Computed values

InCu2Pt9 (P4/mmm) | r²SCAN | lattice constant a 3.924 Å | lattice constant c 11.73 Å
VNCl4 (P-1), neutral Cl-on-N antisite, 36-atom cell, from the pure elements | vdW-DF2 (remark: doubtful: it includes the strain energy of another functional's geometry) | formation energy -0.6 eV
Ge4Sn2STe5 (Cm) | HSE (remark: doubtful: the cells may differ in a second way, such as a distortion that only some of them made, so their differences needn't come from the stated change) | calculated band gap 0.5 eV
Cd3Zn3S4Se2 (P1), neutral Se-on-S antisite (site 1 of 2), 36-atom cell | DSH | calculated widest gap near the Fermi level 2.793 eV | calculated gap between filled and empty levels 2.793 eV
Cd4HgS4Se (R3m), (11-20) surface, 6.2 Å film | N12 | ionization potential 5.6 eV
scheelite-type strontium molybdate, magnesium-on-strontium substitution (Mg(Sr)), 1 in 4 | GGA-PBEsol | lattice constant a 5.343 Å | lattice constant c 11.71 Å | mean distance from the doped site to its 8 nearest neighbours 2.528 Å | change in volume per atom -3.200 %
Al3PAs2 (P63mc) | HSE | calculated smallest direct gap 2.617 eV | hole mass (harmonic mean over directions) 0.339 m_e
Ti5Se4 (I4/m), lithium-on-titanium substitution (Li(Ti)) (12-fold site), 10% Li | r2SCAN+D3(BJ)-ATM | density of states within about 0.4 eV of the Fermi level 0.663 states/eV per atom
Ru3Nb (I4/mmm) | HSE | density of states within about 0.2 eV of the Fermi level 0.767 states/eV per atom | mean Fermi velocity 6.148 10⁵ m/s
Ni8Y3Mg (Cm), neutral yttrium vacancy (V(Y)) (next to 3 Mg, 12 Ni and 1 Y), 36-atom cell, from the pure elements | GGA-PBEsol (remark: doubtful: it relaxed to a cell whose proportions differ from the given one's by over 8%) | formation energy 2.5 eV
Ta2Cu3O8 (P-1) | HSE (remark: not the ground state) | density 7.451 g/cm³ | mean distance to the nearest neighbour 1.911 Å | lattice constant a 5.208 Å | lattice constant b 5.434 Å | lattice constant c 6.067 Å | mean distance from Ta to its 6 nearest neighbours 2.005 Å
HgPbSSe (P3m1), antimony-on-lead substitution (Sb(Pb)), 25% Sb | r²SCAN | lattice constant a 4.341 Å | lattice constant c 6.962 Å | mean distance from the doped site to its 3 nearest neighbours 2.546 Å | change in volume per atom -0.514 %
CsCl-type RhAl, Bi dopant on an Al site, 1 in 16 | HSE | substitution energy 5.1 eV
Bi3Sr3BaLiO12 (R-3m) | r²SCAN | hole mass (harmonic mean over directions) 1.321 m_e
RuRb2Cl5Br(100) slab (I4mm), 3.5 Å film | GGA-PBEsol | calculated band gap 0.0 eV
SnZnNb4C2 (P-6m2), cadmium-on-zinc substitution (Cd(Zn)), 1 in 4 | r2SCAN+D3(BJ)-ATM+SOC | density of states within about 0.4 eV of the Fermi level 0.470 states/eV per atom
ZnCdMgSe3(11-20) slab (P3m1), 10.4 Å film | r²SCAN | surface energy 0.4 J/m²
SrBeAsH (P4/nmm), neutral Sr vacancy, 32-atom cell, from the pure elements | LAK (remark: doubtful: it includes the strain energy of another functional's geometry) | formation energy 5.2 eV
Ag4PdSr (F-43m), lanthanum-on-strontium substitution (La(Sr)), 1 in 4 | optB88-vdW | substitution energy -0.3 eV
LaYSbBi (R3m) | GGA-PBEsol | formation energy -1.1 eV per atom
SnAlPt5 (P4/mmm), neutral interstitial platinum (Pt(i)), 28-atom cell, from the pure elements | r²SCAN | formation energy 0.4 eV
YPt5Pd2 (Pbam), Ni substituting for Pd, 1 in 8 | r²SCAN | substitution energy 0.3 eV
Au2SnBi (Pmmn), (100) surface, 6.6 Å film | PET-OMAD-S (machine-learned potential) | surface energy 0.7 J/m²
HoNiBi (F-43m) | r²SCAN | net magnetic moment 1.3 μB per atom